Calculated properties

reaction Ru(dmbd)(CO)3* → Ru(CO)3* + dmbd* on Al-terminated RuAl(100) precovered with 1.2 dmbd per nm², 1.61 nm² cell, dmbd: 2,3-dimethylbutadiene
functional: RPBE//rev-vdW-DF2
remark: it binds differently on the clean surface; the clean surface's value is doubtful
transition-state destabilization relative to the clean surface, both energies referenced to the gas (positive = less stable): 0.30 eV

CoSi2 [Fm-3m], O_{i} diffusion
functional: RPBE + harmonic transition-state theory on rescaled r2SCAN geometries and vibrations
remark: not checked against measurements; one saddle of the network is mostly a move of host atoms, with an assumed prefactor; one hop wasn't confirmed by a DFT saddle, so a barrier may be higher
log₁₀ D (D in m²/s) at 100 °C: -20.1
log₁₀ D (D in m²/s) at 400 °C: -14.3
log₁₀ D (D in m²/s) at 800 °C: -11.6
Arrhenius activation energy Ea of diffusion at 400 °C: 0.96 eV
log₁₀[D₀/(m² s⁻¹)] at 400 °C: -7.1

BN, primary N recoil, hexagonal BN structure, bonded to 3 B, 192-atom cell at 0 K, at r2SCAN+rVV10's lattice, kicked along [0 -1 1 0.32], 63° from pointing at a bonded neighbour, on a line that passes 1.2 Å from the B atom 2.6 Å ahead
functional: r2SCAN molecular dynamics
remark: not checked against measurements; from the kinematics of one head-on collision with a free atom
minimum incident H ion energy to transfer the threshold displacement energy (any surviving defect): 94.6 eV
minimum incident He ion energy to transfer the threshold displacement energy (any surviving defect): 34.3 eV
minimum incident B ion energy to transfer the threshold displacement energy (any surviving defect): 24.1 eV
minimum incident F ion energy to transfer the threshold displacement energy (any surviving defect): 24.3 eV
minimum incident Ar ion energy to transfer the threshold displacement energy (any surviving defect): 30.8 eV
minimum incident As ion energy to transfer the threshold displacement energy (any surviving defect): 44.6 eV

Cl adatom on Fe(100)
functional: RPBE
remark: not checked against measurements
adsorption energy relative to the free atom (negative = bound): -3.682 eV

MoF6 adsorbed on hydroxylated monoclinic HfO2(001), with 7.6 bridging OH per nm², coverage 0.95 per nm², intact
functional: HSE06-D3//r2SCAN+rVV10
remark: not checked against measurements; at best metastable, as a reacted form is lower in r2SCAN+rVV10
electronic adsorption energy ΔE_ads, exothermic negative: -1.53 eV

amorphous Ga2O3, Ga atom (bonded to 4 O; 3.31 Å from the defect) at an O vacancy holding two H (charge +2; as one H on metal and a hydroxyl; the missing O was bonded to 3 Ga; nearest metals Ga at 1.9 Å, Ga at 2.3 Å, Ga at 2.5 Å, Ga at 2.7 Å and Ga at 2.9 Å)
functional: r2SCAN
remark: such values missed their lab check; a learned potential made the glass
quadrupole interaction constant C_Q of the ⁷¹Ga nucleus: 18.9 MHz
quadrupolar asymmetry: 0.84

bare β-Si3N4(0001), reaction Ti(NMe2)3* → Ti(NMe2)2* + NMe2* (further dissociation; following Ti(NMe2)4 → Ti(NMe2)3* + NMe2*; the grafted Ti is bonded to three N of the surface), 1.50 nm² cell
functional: HSE06-D3(BJ)//r2SCAN+rVV10
remark: not checked against measurements; the initial surface has a lower form
ΔE_rxn: -1.19 eV

a-InGaO (In:Ga = 3:1), O atom (bonded to 3 In and 1 Ga; 2.41 Å from the defect) at an O vacancy (charge +2; the missing O was bonded to 3 In and 1 Ga; nearest metals Ga at 2.0 Å, In at 2.3 Å, In at 2.7 Å, In at 2.8 Å and In at 3.1 Å)
functional: r2SCAN
remark: not checked against measurements; a learned potential made the glass; without the cell's charged background, about 0.2 eV higher per unit of positive charge; with the core hole its sign may differ
initial-state contribution to the O 1s binding energy shift from the average over O atoms in the defect-free film: 0.58 eV
initial-state O 1s core-level binding energy shift relative to the same atom in the defect-free structure: 0.46 eV

4H-SiC [P63mc], Be on C's site, 4H polytype, charge -1, spin 1/2, on the quasi-cubic site of C, about Cs symmetry, nucleus: Si with 4 C at 1.86 to 1.90 Å, 4.81 Å from the atom with the most spin, mean of 2 alike
functional: HSE06
remark: the isotropic part lacks core polarization
²⁹Si A-tensor principal component of least magnitude: -6.52 MHz
median-magnitude eigenvalue of A(²⁹Si): -6.61 MHz
largest-magnitude principal value of the ²⁹Si hyperfine tensor: -9.58 MHz

protolytic elimination of HF from IrF5I + HI to form IrF4I2 in the gas phase
functional: PW6B95-D3(BJ)//ωB97X-D3(BJ)
remark: the same calculation in ωB97M-V missed its lab check on activation energies; strong spin-orbit coupling is left out
ΔH≠ at T = 298 K, quartet spin surface, step 1 of 2, relative to separated reactants: -4.8 kJ/mol

the sublimation BiF5(s) → BiF5(g), chain structure, space group I4/m, 1 formula unit per primitive cell
functional: r2SCAN-D4//rev-vdW-DF2
remark: the same calculation in rev-vdW-DF2 missed its lab check on differences between like compounds; the crystal's bond lengths may be wrong, to judge by measurements
vibrationless sublimation energy Δ_subE at 0 K: 114.8 kJ/mol
Δ_subH at 298 K: 110.1 kJ/mol
dispersion component (D4) of the static energy of sublimation: 24.5 kJ/mol

w-AlN, Li_{Al}–S_{N} center, charge -1
functional: r2SCAN
remark: such values missed their lab check
N 1s BE(defective) − BE(pristine), initial state only, 2-atom mean for the lower-valued of 2 kinds of site at 2.4 Å from the defect centre: -1.67 eV
initial-state N 1s core-level binding energy shift relative to the pristine crystal for an atom 2.4 Å from the defect center (higher value of 2 inequivalent site types at that distance): -1.52 eV
N 1s binding energy shift relative to defect-free bulk in the initial-state approximation (single atom 3.0 Å from the defect centre): -0.53 eV